DFT results

[PBEsol on HSE06 geometries] wurtzite ZnO (P63mc), Cu on Zn's site next to a vacancy of O, charge +2, spin 1/2, about Cs symmetry, nucleus: Cu with 3 O at 1.85 to 1.89 Å, part of the defect and with the most spin (remark: transition-metal guests' couplings missed their lab check; the orbital term is left out, and may be large): axial hyperfine parameter b of copper-63 (A∥ = a_iso + 2b) = -190 MHz
[HSE06] low quartz (silicon(IV) oxide), C at the Si position (C_{Si}), charge +1, spin 1/2, about C1 symmetry, nucleus: Si with 4 O at 1.61 to 1.62 Å, 4.18 Å from the atom with the most spin: ∫(ρ↑ − ρ↓) dV over the atom's Voronoi cell = 0.000 electrons